Computed values

According to WC, Al₂Ga₂N₂AsSb (space group Pmm2) (remark: doubtful: it includes the strain energy of another functional's geometry) has an energy of mixing from Al4N2AsSb and Ga4N2AsSb in the Pmm2 structure of -53.39 meV/atom.